Calculated properties

| Formula | System | Method | Remark | Result |
|---|---|---|---|---|
| Si(100)-(2×1), with one H on each dimer atom | etch step (*Si)2(*SiH)SiF + HF(g) + H2O(g) → (*Si)(*SiH)SiF2 + *SiH + H2O(g) (HF breaking the Si-Si back bond, with H2O as the proton's relay; doped with As; As in place of a subsurface Si, two bonds from the site), 1.18 nm² cell | RPBE//r²SCAN+rVV10 | r2SCAN+rVV10 missed its lab check on barriers; a lower path may exist; a state is metallic, and so sensitive to the k-mesh; for very heavy doping, and the dopant's effect is uncertain by about 0.1 eV | E_act (adsorbed reactants → TS) 1.44 eV; saddle-point energy relative to the separated-reactant asymptote 1.15 eV; transition-state energy relative to the adsorbed products 1.39 eV |
| non-crystalline SiO2 with 4.1 F atoms per square nanometre | ligand transfer F* + Zn(CH3)2 → CH3* + ZnF(CH3), which hands CH3 to a top Si atom (originally bonded to 3 O and 1 F), 1.45 nm² slab cell | rev-vdW-DF2//r²SCAN+rVV10 | r2SCAN+rVV10 missed its lab check on barriers; one patch of a glass that a learned potential made; the surface is metastable, as it has a lower form | E(TS) − E(adsorbed state) 1.54 eV; saddle-point energy relative to the separated reactants 1.23 eV; ETS − E_products(ads) 1.38 eV; overall energy barrier, desorption included (largest energy rise from any state to any later state) 1.54 eV |
| Ge(100)-(2×1):H with one H per dimer atom | etch step (*Ge)2GeF2 + HF(g) + NH3(g) → (*Ge)GeF3 + *GeH + NH3(g) (HF breaking the Ge-Ge back bond, with NH3 as the proton's relay; once the site has reacted with 1 HF), A_cell = 1.28 nm² | HSE06-D3(BJ)//r²SCAN+rVV10 with a ωB97M-V cluster correction | r2SCAN+rVV10 missed its lab check on barriers | E_act (adsorbed reactants → TS) 1.58 eV; saddle-point energy relative to the separated-reactant asymptote 0.52 eV; transition-state energy relative to the adsorbed products 0.90 eV |
| β-Si3N4(0001) surface with 6.0 NH2/nm² and 6.0 NH/nm² | reaction N-H* + Ti(OMe)4 → N-Ti(OMe)3* + MeOH (first ligand exchange), A_cell = 1.50 nm² | rev-vdW-DF2//r²SCAN+rVV10 | r2SCAN+rVV10 missed its lab check on barriers | E_act (adsorbed reactants → TS) 0.65 eV; saddle-point energy relative to the reactant asymptote -0.09 eV; transition-state energy relative to the adsorbed products 0.25 eV; overall activation energy (maximum energy increase from any state to any later state, including desorption) 0.90 eV |
| otherwise clean, 2×1-reconstructed silicon(001) | reaction CH3* + H* → CH4(g) (recombinative desorption) at facing atoms of two dimer rows (Si-CH3 and Ge-H), A_cell = 2.36 nm² | rev-vdW-DF2//r²SCAN+rVV10 | r2SCAN+rVV10 missed its lab check on barriers; a bare dimer is flat rather than buckled in some state; a spin crossing wasn't calculated | barrier height ΔE‡ 2.33 eV |
| hydroxylated monoclinic HfO2(-111), with 2.3 terminal OH and 2.3 bridging OH per nm² | reaction O-H* + TiF4 → O-TiF3* + HF (first ligand exchange), 1.31 nm² cell | RPBE//r²SCAN+rVV10 | r2SCAN+rVV10 missed its lab check on barriers | E_act (adsorbed reactants → TS) 0.92 eV; saddle-point energy relative to the reactant asymptote -0.20 eV; transition-state energy relative to the adsorbed products 0.52 eV; overall activation energy (maximum energy increase from any state to any later state, including desorption) 0.92 eV |